Calculated properties

RhPd2In6 (space group #164) / r²SCAN / Rh–In nearest-neighbor distance 2.71 Å / Pd–In nearest-neighbor distance 2.76 Å